First-principles data

C₄H₁₂Si (Pnma) by r2SCAN+rVV10 -> incompressibility 6 GPa
Y4Au5Zn3 (Pm) by r²SCAN -> enthalpy of formation -0.78 eV/atom
RbZnBP₂O₈ (P1̄) by r²SCAN -> mean Bader atomic volume of rubidium 27.8 Å^3, mean Bader atomic volume of zinc 10.5 Å^3, mean Bader atomic volume of boron 1.1 Å^3, mean Bader atomic volume of phosphorus 2.7 Å^3, mean Bader atomic volume of oxygen 16.2 Å^3
Mg2Rh (Pnma) by r²SCAN -> unscreened plasma frequency 4.52 eV, √⟨v_F²⟩ 5.79 ×10⁵ m/s, product of resistivity and mean free path 14.5 ×10⁻¹⁶ Ω m², lowest Drude plasma frequency 4.11 eV, maximum plasma frequency 4.86 eV, ρ × λ (best axis) 12.3 ×10⁻¹⁶ Ω m²